Simulation summary

ZnNbCu4 in F-43m was studied in vdW-DF-cx, where its formation energy equals 0.10 eV/atom.
Within MS1, TiCoAl in I4mm is found to have a formation energy of -0.46 eV/atom.
SrCdO2 in P4/mmm was studied in HSE, where its formation energy equals -1.86 eV/atom.
Within r²SCAN, GeCO2Cl in C2/m is found to have a formation energy of -1.09 eV/atom.
Within PET-OMat-S (machine-learned potential), HfNb2Au in P4/mmm is found to have a formation energy of -0.03 eV/atom.
Within PBEsol+D3(BJ)+SOC, ordered In0.5Al0.5P0.5Sb0.5 in P2221 is found to have a formation energy of -0.11 eV/atom.
GaSBr in Pmn21 was studied in optB88-vdW, where its formation energy equals -0.99 eV/atom.
AuAlS2 in R-3m was studied in r2SCAN+D4, where its formation energy equals -0.91 eV/atom.
MgAgBi in P4/nmm was studied in PET-MAD-S 1.6 (machine-learned potential), where its formation energy equals -0.14 eV/atom.
Within GGA-PBEsol, Sr2Ag2Al in Immm is found to have a formation energy of -0.28 eV/atom.
ordered InP0.75Sb0.25 in R3m was studied in PET-OMat-S (machine-learned potential), where its formation energy equals -0.16 eV/atom.
Ca2AlTaO6 in Fm-3m was studied in revTPSS, where its formation energy equals -3.07 eV/atom.
CsB2NbO6 in R-3m was studied in MACE-MPA-0 (machine-learned potential), where its formation energy equals -2.62 eV/atom.
When NiSi2 (Fm-3m) is measured, the formation enthalpy is -87 kJ/mol. fluorite-type NiSi2 was studied in RPA@r2SCAN, where its formation energy equals -0.23 eV/atom.
Within RPA@r2SCAN, Li3NbO4 in I-42m is found to have a formation energy of -2.54 eV/atom.
Within DFT-LDA, CsRb2Bi3Te2SSe3 in Cm (remark: doubtful: it includes the strain energy of another functional's geometry) is found to have a formation energy of -0.71 eV/atom.